Simulation summary

Crystal	Method	Remark	Result
Pd diffusion in bulk hcp Ru	PBEsol	the same calculation in r2SCAN missed its lab check	energy of the substitutional Pd above the most stable state of Pd there 0.00 eV; energy of the pair of substitutional Pd and a vacancy on Ru sites above the most stable state of Pd there 2.83 eV
palladium diffusion in the Ir lattice	r²SCAN	this method missed its lab check	energy of the substitutional Pd above the most stable state of Pd there 0.00 eV; energy of the pair of substitutional Pd and a vacancy on Ir sites above the most stable state of Pd there 1.56 eV